First-principles data

Within PBE+D3(BJ), an ultrathin sheet of CaBr$_{2}$ is found to have an electron affinity of 2.8 eV.